First-principles data

Task: estimate the r2SCAN+rVV10 result for hexagonal TaB₂(10-11) deposited on orthorhombic YGe(001), coincidence cell 2.
Answer: interfacial work of separation 2.01 J/m2, shortest nearest-neighbour distance across the interface 2.25 angstrom and V_CPD 1.24 eV

Q: What does r2SCAN+rVV10 give for hexagonal ZrB₂(10-11) deposited on rock-salt MgO(100) (remark: this method failed a lab check: work of separation)?
A: The interfacial work of separation is 1.19 J/m2.

Q: What does r2SCAN+rVV10 give for bcc Cs(110) deposited on rhombohedral TlBiS₂(10-14) (remark: this method failed a lab check: work of separation)?
A: The interfacial work of separation is 0.591 J/m2.

Task: estimate the r2SCAN+rVV10 result for wurtz-stannite Cu₂ZnSiS₄(010) deposited on trigonal Pr₂O₂S(0001).
Answer: interfacial work of separation 0.590 J/m2, shortest nearest-neighbour distance across the interface 1.89 angstrom and interfacial dipole energy 0.856 eV

Task: estimate the r2SCAN+rVV10 result for cubic Cu₃NbS₄(110) deposited on α-Cr₂O₃(01-12).
Answer: interfacial work of separation 0.829 J/m2, shortest nearest-neighbour distance across the interface 1.90 angstrom and interfacial dipole energy 0.621 eV

Q: What does r2SCAN+rVV10 give for P63/mmc Hf3Al3C5(0001) on Fm-3m Au(111)?
A: The interfacial work of separation is 3.10 J/m2, the shortest nearest-neighbour distance across the interface is 2.45 angstrom and the V_CPD is -2.35 eV.

Task: estimate the r2SCAN+rVV10 result for hexagonal MnSb(10-10) deposited on orthorhombic BiInO₃(100) (remark: this method failed a lab check: work of separation).
Answer: interfacial work of separation 1.40 J/m2

Q: What does r2SCAN+rVV10 give for P63/mmc Tm(10-11) on Pnma TiSi(001)?
A: The interfacial work of separation is 3.01 J/m2, the shortest nearest-neighbour distance across the interface is 2.76 angstrom and the V_CPD is -0.715 eV.

Task: estimate the r2SCAN+rVV10 result for PbFCl-type BaHCl(001) deposited on kesterite Cu₂ZnGeTe₄(001).
Answer: interfacial work of separation 0.372 J/m2, shortest nearest-neighbour distance across the interface 2.53 angstrom and interfacial dipole energy -0.411 eV

Task: estimate the r2SCAN+rVV10 result for P-3m1 Co2AlSi2(01-11) on P-4m2 Ga2AsP(100) [zincblende (110)] (remark: this method failed a lab check: work of separation).
Answer: interfacial work of separation 1.83 J/m2

Task: estimate the r2SCAN+rVV10 result for C-terminated WC(0001) (tungsten carbide structure) with an Au(111) overlayer.
Answer: interfacial work of separation 2.36 J/m2, effective work of adhesion min(W_sep, 2γ_metal) 2.36 J/m2, contact angle 22.4 ° and metal–substrate distance 2.08 angstrom

Task: estimate the r2SCAN+rVV10 result for fcc Au(100) deposited on orthorhombic AlTaO₄(010) (remark: this method failed a lab check: work of separation).
Answer: interfacial work of separation 0.790 J/m2